First-principles data

Formula, Case, Theory, Remark, Result
TiS2, two-dimensional structure, DFT (r2SCAN), doubtful: the gap is so narrow that the bands may be crossed or inverted, calculated lowest direct bandgap 0.587 eV
GeC, "sheet, two layers, parallel, C over a hollow", GFN1-xTB (tight binding), -, binding energy per unit area between the two layers 0.169 J/m2